optB88-vdW//rev-vdW-DF2 run on reaction Hf(N(CH3)2)3(NH3)(Cp)* → Hf(N(CH3)2)3(NH2)(Cp)* + H* on Hf/N-terminated HfN(100) (remark: the same calculation in rev-vdW-DF2 missed its lab check; a much lower path may exist) finished: intrinsic activation energy of the surface step, from the adsorbed reactant = 1.67 eV
r²SCAN+rVV10 run on unsupported 8-cation-layer HfO2 (011) slab cleaved from the centrosymmetric orthorhombic Pbcn phase, orientation given for a 4.9 × 5.7 × 5.2 Å bulk cell, each surface carrying 2 adsorbed H2O per 38 Å² (remark: not checked against measurements; sensitive to the arrangement of H; the k-mesh can miss a band edge) finished: E_vac − E_CBM(bulk) at the surface with the higher vacuum level = 2.20 eV, bulk-referenced electron affinity (lower-vacuum-level side) = 2.16 eV
DFT-r2SCAN run on silicon vacancy (V_Si) in the vicinity of the Si(001)-Si4O5N2 interface, depth 0.6 Å in Si (interface 2), 2 O + 2 Si coordination (remark: one site in one model; one charge is only metastable; a nearby site is lower; a lower state of another sort isn't counted; the defect moves or rebonds away from this site; includes a wider rearrangement of the stack; its rebonding leaves an atom further out short of a bond; the same calculation in HSE06 missed its lab check) finished: thermodynamic transition level ε(0/-1) relative to the Si valence band maximum = 0.87 eV, thermodynamic transition level ε(0/-2) relative to the Si valence band maximum = 0.81 eV
r²SCAN+rVV10 run on Re_4 supported on β-Si3N4 (10-10) with 4.5 NH2 per nm² and 4.5 NH per nm², most stable structure that is 3D or stands on the surface (remark: may include a change of the surface itself) finished: minimum intra-cluster Re-Re bond length = 2.26 Å, min. distance to a surface nitrogen atom = 2.21 Å, Q_Bader of the cluster = -0.04 e, total Hirshfeld spin moment of the cluster = 1.8 Bohr magnetons, cluster–substrate binding energy excluding the relaxation of the detached cluster (positive = bound) = 4.65 eV